Formula; Case; Theory; Remark; ω_harm (intensity-weighted mean) [cm^-1]
hydroxylated (101) face of α-cristobalite SiO2 with 4.9 OH nm⁻² present as single silanols; band of the umbrella of CH3 bonded to C (2 modes per cell) at the reacting site after the step O-H* + Hf(MeCp)2Me(OMe) → O-Hf(MeCp)2Me* + MeOH, lateral cell size 1.6 nm²; rev-vdW-DF2; "such values missed their lab check in r2SCAN+rVV10; the product may have lower forms"; 1367